{"compound": "interstitial H at the coincidence interface of tetragonal WSi2(110) with Ta-terminated WC-type TaN(0001)", "system": "most stable site, one solute atom per 0.71 nm², matched at 4:9 surface cells, rotated by 0.2°, TaN strained by 3.1% and 2.3%", "method": "r2SCAN meta-GGA", "remark": "an idealized interface, with no sites tried inside the TaN", "shortest H-Ta distance from the solute [Å]": 1.84, "shortest H-Si distance from the solute [Å]": 2.30, "shortest H-N distance from the solute [Å]": 2.49, "Bader charge of the H solute [e]": -0.59, "Voronoi volume of the H solute [Å³]": 9.5}